When ordered Ge0.4Si0.6 [C2/m] is calculated with Tersoff (force field), the average volume per atom is 21.0 Å³ per atom.